In8As3Sb5 (Cm), Si substituting for As (site 2 of 3), 1 in 9 by r2SCAN+D3(BJ)-ATM -> substitution energy 1.51 eV
CrMnTiV (P4mm, No. 99), substitutional tungsten impurity at the manganese site (W(Mn)), 1 in 8 by r²SCAN -> substitution energy 0.73 eV
D019 Mn3Ga (P63/mmc), W substituting for Ga, 1 in 6 by LDA (remark: not the ground state; doubtful: it includes the strain energy of another functional's geometry) -> substitution energy 1.12 eV
Cu2Al3 (P-3m1), Cd substituting for Cu, 1 in 12 by r2SCAN-L -> substitution energy 2.09 eV
barium tetrafluorobromate (I-4, No. 82), substitutional oxygen impurity at the fluorine site (OF) (site 2 of 4), 1 in 32 by HSE06 -> substitution energy 2.45 eV
TiAl3-type Pt3V, substitutional copper impurity at the vanadium site (Cu(V)), 1 in 8 by PET-OMat-S (machine-learned potential) -> substitution energy 1.34 eV
CsKSnZn (P21/m, No. 11), substitutional germanium impurity at the tin site (GeSn), 1 in 8 by TM (remark: doubtful: it includes the strain energy of another functional's geometry) -> substitution energy 0.20 eV
ordered YTe0.5Se0.5 (R3m, No. 160), substitutional phosphorus impurity at the selenium site (PSe), 1 in 7 by MS-B86bl (remark: doubtful: it includes the strain energy of another functional's geometry) -> substitution energy -0.24 eV